* Ag3In (P-6m2), (11-20) surface, 9.2 Å film: DFT-PBE near-Fermi-level density of states (DOS, window half-width ≈ 0.2 eV) 0.345 states/eV per atom
* Mg₂NiZnSn₂ (R3m, no. 160), (112̄0) slab, slab thickness = 4.4 Å: DFT-PBEsol near-Fermi-level density of states (DOS, window half-width ≈ 0.2 eV) 0.645 states/eV per atom